{"formula": "C16H9MnO6", "sg": "P-1, #2", "xc": "r2SCAN+rVV10", "electron effective mass [m_e]": 4.50}